First-principles data

rev-vdW-DF2//r²SCAN+rVV10 predicts that the reaction O-AlMe2* + O3 → O-AlMe(OOOMe)* (oxidant's insertion; following O-H* + AlMe3 → O-AlMe2* + CH4; the grafted Al is bonded to one O and one OH of the surface) on α-cristobalite SiO2(101) with 4.9 single silanols per nm² (1.63 nm² cell) (remark: not checked against measurements; the surface has already gained unpaired spins) has an adsorption energy before reaction, E(adsorbed) − E(separated) of -0.64 eV.
rev-vdW-DF2//r²SCAN+rVV10 gives the etch step (*N)2SiF2 + FNO(g) → (*N)SiF3 + *N(NO) (FNO breaking the Si-N back bond; once the site has reacted with 1 HF; the site also has a dative bond to *NH2) on (0001) surface of β-Si3N4 terminated by F (6.0 nm⁻²) and NH (6.0 nm⁻²) (1.50 nm² cell) (remark: not checked against measurements) an E_ads = E(surface + reactant) − E(surface) − E(reactant) of -0.28 eV and an energy of the product state with respect to the non-interacting reactants of 0.37 eV.
HSE06-D3(BJ)//r²SCAN+rVV10 gives the etch step F(g) → F (on the site's own Si), with the surface's Si-Si (the named bond) parted (the first reaction of F• near the Si-Si back bond of (*Si)2SiCl2; once the site has reacted with 1 Cl2) on Si(100)-(2×1), with one Cl on each dimer atom (1.18 nm² cell) (remark: not checked against measurements; includes the strain of a crowded layer) an E_ads of the reactant prior to reaction (more negative = stronger binding) of -0.32 eV.
HSE06-D3(BJ)//r²SCAN+rVV10 predicts that the reaction O-H* + SiH2(NEt2)2 → O-SiH2(NEt2)* + HNEt2 (first ligand exchange) on hydroxylated monoclinic HfO2(001), with 7.6 bridging OH per nm² (1.06 nm² cell) (remark: not checked against measurements) has an E(pre-reaction complex) − E(surface) − E(gas-phase reactant) of -1.76 eV, a reaction energy from separated reactants to separated products of -1.01 eV, a ΔE_rxn (separated reactants → separated products, best site found) of -1.35 eV, a pre-desorption reaction energy E_rxn (vs. separated reactants) of -1.70 eV and an energy of desorption of the volatile reaction product of 0.69 eV.